We ran r2SCAN+rVV10 on CsDySiS4 (P212121) and found that its electron effective mass is 1.60 mₑ.
We ran DFT (r2SCAN) on Na3Dy3HfS8 (R-3m) and found that its electron effective mass is 0.66 mₑ.
We ran DFT (r2SCAN) on CaSbO2I (P21/m) and found that its electron effective mass is 0.87 mₑ.
When CsMnFeCl6 (P312) is calculated with r2SCAN+U+rVV10, the electron effective mass is 31.00 mₑ.
We ran r2SCAN+U on LiInUBr6 (P-31c) and found that its electron effective mass is 16.00 mₑ.
When Ba2Hg(BO3)2 (C2/m) is calculated with DFT (r2SCAN), the electron effective mass is 0.58 mₑ.
We ran r2SCAN+U on TiVF6 (Fm-3m) and found that its electron effective mass is 4.30 mₑ.
When PmBN2 (R-3c) is calculated with DFT (r2SCAN), the electron effective mass is 0.68 mₑ.
We ran r2SCAN+U on NiPtF6 (Fm-3m) and found that its electron effective mass is 1.20 mₑ.
We ran DFT (r2SCAN) on Gd5O4(TeO3)2Br3 (C2/m) and found that its electron effective mass is 1.40 mₑ.
We ran r2SCAN+rVV10 on CsLuP2Se7 (C2) and found that its electron effective mass is 0.51 mₑ.
When Na3UNp2S6 (C2/m) is calculated with DFT (r2SCAN), the electron effective mass is 0.59 mₑ.
We ran r2SCAN+rVV10 on Tl2AgCaBr5 (Cmc21) and found that its electron effective mass is 0.65 mₑ.
We ran r2SCAN+rVV10 on K6MnSe4 (P63mc) and found that its electron effective mass is 0.41 mₑ.
We ran r2SCAN+rVV10 on KLaS2 (P63/mmc) and found that its electron effective mass is 0.75 mₑ.
When TiNb3O6 (R-3) is calculated with r2SCAN+U, the electron effective mass is 3.60 mₑ.